First-principles data

Co$_2$PtNi (space group P4/mmm) | OFR2 (remark: doubtful: it includes the strain energy of another functional's geometry) | heat of formation -0.07 eV atom⁻¹
CaNi$_3$Si$_2$ (space group P6/mmm) | RPA@r2SCAN | heat of formation -0.50 eV atom⁻¹
RhIn2 (space group Fm-3m) | r2SCAN | heat of formation -0.40 eV atom⁻¹
Ca$_2$MgAu$_4$Ga$_3$ (space group P$\bar{4}$m2) | LDA (remark: doubtful: it includes the strain energy of another functional's geometry) | heat of formation -0.61 eV atom⁻¹